Calculated properties

formula & space group & system & method & remark & result & measured \\
\hline
zinc-blende BP & F-43m & - & r²SCAN+rVV10 & - & volumetric mass density 2.98 g/cm^3; energy relative to competing phases -305 meV atom⁻¹; cohesive energy 5.42 eV per atom & density 2.97 g/cm³ (sphalerite, theoretical (X-ray) density), cohesive energy 5.2 eV per atom (zincblende) \\
tetragonal GaSe₂ & I4₁ & - & DFT (r2SCAN) & - & magnetic moment 0.0 μB/atom & - \\
hexagonal Th₂SiH₂S & P-6m2 & - & DFT (r2SCAN) & - & volume 18 A^3/atom & - \\
trigonal Lu₂MoO₆ & P321 & - & hybrid DFT (HSE06) & - & lattice contribution to the thermal conductivity at 300 K, maximum over all directions (Boltzmann transport, HSE06) 2.02 W/(m·K) & - \\
orthorhombic LiGa₂ & Imma & - & DFT (r2SCAN) & - & ω_p,mid/ω_p,max (principal values) 0.89; planar-surface α_s 38 %; T_vis (daylight, 10 nm thick film) 19 %; negative of the ratio of the real to the imaginary part of the permittivity at 300 nm 1.15; reflectivity at 300 nm 67 %; variation of reflectance R with polarisation at 300 nm 13 points & - \\
tetragonal Ca₃PbSe₄ & I4/mmm & - & r²SCAN+rVV10 & - & volume 27 A^3/atom & - \\
trigonal calcium metaniobate (CaNb₂O₆) & P-3 & (01-11) surface plane & r²SCAN+U & - & γ_surf 0.7 J m⁻² & - \\
hexagonal V₄N₅ & P6₃/mmc & - & DFT (PBEsol) & the magnetic order is undecided & magnetic moment 0.0 μB/atom & - \\
tetragonal Rb₅PdO₂Te & P4/mmm & (101) surface plane & r²SCAN+rVV10 & - & ionization potential (IP) 1.4 eV & - \\
monoclinic Pt₆AsS₁₁ & P2/m & - & DFT (r2SCAN) & - & volumetric mass density 7.29 g/cm^3; energy relative to competing phases 20 meV atom⁻¹; cohesive energy 4.30 eV per atom & - \\
orthorhombic LiPd₃H₄ & Pbam & (101) surface plane & DFT (r2SCAN) & - & γ_surf 0.9 J m⁻² & - \\
InSnGeAs & Pmn21 & - & hybrid DFT (HSE06) & - & calculated smallest valence-to-conduction band separation at the same k-point 0.13 eV & - \\
cubic Li₂CuSb & F-43m & (110) surface plane & DFT (r2SCAN) & - & γ_surf 0.6 J m⁻² & - \\
monoclinic GaHfNbO₆ & P2₁/c & - & hybrid DFT (HSE06) & - & calculated smallest valence-to-conduction band separation at the same k-point 5.28 eV; volumetric mass density 7.39 g/cm^3; energy relative to competing phases 38 meV atom⁻¹ & - \\
orthorhombic LiAl₃GeSb₂ & Imm2 & - & DFT (r2SCAN) & - & E_form -0.3 eV per atom & - \\
NaErF4 & P3 & - & DFT (r2SCAN) & - & volumetric mass density 6.34 g/cm^3; energy relative to competing phases -41 meV atom⁻¹ & - \\